Calculations on a Zn atom (bonded to 5 O; 3.89 Å from the defect) at an O vacancy holding one H (charge +1; as H on metal; the missing O was bonded to 1 In, 1 Ga and 1 Zn; nearest metals Ga at 1.8 Å, In at 2.0 Å, Zn at 2.8 Å, In at 3.4 Å and Zn at 3.7 Å) in amorphous phase of In-Ga-Zn-O with 5:1:6 cation stoichiometry with DFT-r2SCAN (remark: such values missed their lab check; a learned potential made the glass) yield a ⁶⁷Zn quadrupolar coupling constant C_Q of -13.0 MHz and a η (EFG) of 0.33.
With CCSD(T)//ωB97X-D3(BJ), we obtain for gaseous SiHBrI (name: bromoiodosilyl radical) an adiabatic ionization energy of 7.47 eV.
With rev-vdW-DF2//r2SCAN+rVV10, we obtain for the reaction Ru(dmbd)(CO)3 → Ru(dmbd)(CO)2* + CO* (Ru(dmbd)(CO)3 = tricarbonyl(2,3-dimethylbutadiene)ruthenium) at a full inhibitor layer of aniline (bound by aniline → C6H6N* + ½ H2; 1.9 per nm²), less one molecule per cell, on bare Ru(0001) (1.57 nm² cell) (remark: not checked against measurements) an adsorbed-product state energy with respect to the isolated reactants of -4.16 eV.
With DFT (LDA), we obtain for a 5-layer WSe2 slab with the stacking sequence AbA-BaB-AcA-CbC-BcB (stacking notation starts at the bottom, capitals mark anions) (remark: not checked against measurements) an interplanar spacing across the van der Waals gap between layers 1 and 2 from the bottom of 3.067 Å, an interplanar spacing across the van der Waals gap between layers 2 and 3 from the bottom of 3.090 Å, an interplanar spacing across the van der Waals gap between layers 3 and 4 from the bottom of 3.088 Å and an interplanar spacing across the van der Waals gap between layers 4 and 5 from the bottom of 3.065 Å.
With DFT-HSE06, we obtain for the N_P-O_P complex in cubic GaP (charge-state-specific ground-state geometry) (remark: not checked against measurements) a shift of the defect formation energy on -1.5% hydrostatic volume change, q = -1, Fermi level pinned at the valence band maximum of -305 meV, a shift of the defect formation energy on +1.5% hydrostatic volume change, q = -1, Fermi level pinned at the valence band maximum of 286 meV, a strain-induced change in formation energy of the defect in charge state -1 with the Fermi level at the valence band maximum, most favourable orientation, (001) biaxial strain of -2% of -804 meV, a strain-induced change in formation energy of the defect in charge state -1 with the Fermi level at the valence band maximum, most favourable orientation, (001) biaxial strain of +2% of 170 meV, a ΔE_form (-1% strain, uniaxial stress ∥ [110], q = -1, E_F at VBM, most stable orientation) of -228 meV and a ΔE_form (+1% strain, uniaxial stress ∥ [110], q = -1, E_F at VBM, most stable orientation) of -20 meV.
Calculations on Ge-Ge bond breaking by HF in aqueous germanium etching (cluster model Ge(GeH3)F2-GeH3) (3 additional explicit water molecules, 1 M etchant, direct pathway without adduct formation) with LC-ωPBE-D3(BJ)/SMD//B3LYP-D4 (remark: this method missed its lab check) yield a Gibbs energy change ΔG for forming the prereaction complex from the separated reactants at 25 °C of 30.8 kJ/mol, a Gibbs free energy change from the separated reactants to the bond-cleaved intermediate bearing a new group on the central atom at 25 °C of 153.4 kJ/mol, a relative Gibbs energy of TS2 (2 H transfers, 25 °C, separated reactants = 0) of 162.7 kJ/mol and a ΔG_PC relative to isolated reactants (T = 25 °C) of 16.7 kJ/mol.
Calculations on Al(Hf) substitutional point defect at the 180° domain wall with (100) wall plane in FE orthorhombic Pca2_1 HfO2 (wall without tetragonal-mode reversal or polar-layer shift, one q = -1 defect per 51 Å² of wall, located at (0, 0, 0) in the non-polar parent cell) with PBEsol on r2SCAN+rVV10 geometries (remark: not checked against measurements; the fixed cell favours places midway through a step; uncorrected for its images' field, which can attract the wall) yield a binding energy of the defect to the domain wall, positive for attraction of 0.074 eV.
Calculations on the monoanion [MoOF(OH)3]⁻ in water solution (distorted square pyramidal, doublet) with ωB97M-V/SMD//B3LYP-D4 with no outer waters yield an intrinsic atomic orbital partial charge on molybdenum of 1.85 e, an IAO atomic charge of the fluorine ligand of -0.64 e, a mean q_IAO per OH ligand of -0.51 e, an IAO atomic charge of the oxido ligand of -0.67 e, a max q_IAO(H) of 0.389 e and a Mo spin population of 0.97.
Calculations on Si–N bond cleavage by aqueous HF2⁻ in the silicon nitride cluster model Si(NH2)2F-NHSiH3 (with 4 extra explicit water molecules and 1 M etchant, via an associative route) with ωB97M-V/SMD//B3LYP-D4 (remark: this method missed its lab check) yield an electronic energy of INT3 (adduct) relative to the separated reactants of -94.9 kJ/mol, an electronic energy change from the separated reactants to the fourth transition state (transfer of hydrogen) of -72.2 kJ/mol, an electronic energy of INT4 (adduct) relative to the separated reactants of -82.3 kJ/mol, an electronic energy of the fifth transition state relative to the separated reactants (H transfer) of -57.5 kJ/mol, a ΔE_elec of the adduct Int5 relative to infinitely separated reactants of -66.6 kJ/mol and an electronic energy of the sixth transition state relative to the separated reactants (Si-N breaks) of -59.0 kJ/mol.
With optB88-vdW//rev-vdW-DF2, we obtain for adsorbed H2O + adsorbed I → adsorbed HI + adsorbed OH on Ru/Si-terminated CsCl-type RuSi(110) (remark: the same calculation in rev-vdW-DF2 missed its lab check) an activation energy E_a (reference: reactants adsorbed separately) of 0.94 eV.
With LDA on r2SCAN+rVV10 geometries, we obtain for a free-standing (001) film of 6 cation layers cut from polar orthorhombic (Pca21) HfO2 (polar axis c, 1×2 cell, with 2 × (OH⁻ added on the positive face and H⁺ added on the negative face), doped with 1 Y for Hf and 1 interstitial H per 52 Å² cell, dopants in the outermost cation layer at the polarization's negative face) (remark: not checked against measurements) a solution energy (taking up bixbyite Y2O3 and H2O and giving off monoclinic HfO2) of -1.958 eV per Y.
With HSE06+rVV10 on r2SCAN+rVV10 geometries, we obtain for Cu/GaS monolayer with one upper-face S monovacancy (one Cu atom, no substrate) (remark: not checked against measurements; a trap on the path costs more to leave; from below, a trap on the path costs more to leave; leaving the opening costs more) a through-sheet diffusion barrier from above, starting at the landing site of 1.50 eV and an out-of-plane diffusion barrier across the sheet from the bottom side, from the landing site of 0.71 eV.